Calculations on CO2 on the (0001) face of low-quartz SiO2 bearing 9.7 geminal silanol groups per nm² (molecular adsorption, coverage 0.70 nm⁻²) with r2SCAN+rVV10 yield a shortest non-bonded adsorbate C to surface O distance of 2.91 Å and a largest Δd(C-O) on adsorption of 0.003 Å.